Calculated properties

compound & space group & case & functional & result \\
\hline
ordered RaTe$_{0.5}$S$_{0.5}$ & R$\bar{3}$m & - & r2SCAN+rVV10 & conduction-band effective mass parallel to the ab plane 0.43 m_0; electron effective mass along c 0.45 m_0 \\
Sn$_2$GaSr$_2$ & C2/m & - & r2SCAN & bulk resistivity times mean free path along the axis where the product is largest 110 ×10⁻¹⁶ Ω m² \\
Pd$_3$Mg$_2$Y$_3$ & P6$_3$/mcm & - & r2SCAN & reflectance (λ = 450 nm) 43 %; reflectance (λ = 550 nm) 60 %; reflectance (λ = 633 nm) 61 %; reflectance (λ = 650 nm) 61 % \\
Zr2Ta & Cm & - & r2SCAN & Fermi-level density of states g(E$_F$) in the presence of SOC 1.27 per eV per atom; spin-orbit-corrected cohesive energy E$_{coh}$ 6.10 eV atom⁻¹ \\
Ag$_4$Mg$_3$La$_2$ & Cmce & - & r2SCAN & imaginary part of the dielectric constant due to interband transitions at 0.5 eV 97; imaginary part of the dielectric constant due to interband transitions at 0.75 eV 70; imaginary part of the dielectric constant due to interband transitions at 1 eV 42; imaginary part of the dielectric constant due to interband transitions at 1.25 eV 33; imaginary part of the dielectric constant due to interband transitions at 1.5 eV 27; imaginary part of the dielectric constant due to interband transitions at 2 eV 14 \\
FeSrO$_2$I & C2/m & - & r2SCAN+U & magnitude of the Fe spin magnetic moment with spin-orbit coupling 3.81 μB \\
MoWBa$_2$O$_8$ & I$\bar{4}$ & - & r2SCAN & slope of E$_g$ versus pressure -10.0 meV/GPa; calculated bandgap volume deformation potential α$_V$ 0.63 eV; calculated a$_V$ (lowest direct gap) -0.04 eV; bulk modulus (K) 63.1 GPa \\
IrNi$_3$Sc$_4$ & Pmmm & 193Ir Mössbauer resonance & r2SCAN & chemical isomer shift of Ir relative to iridium metal 1.84 mm/s \\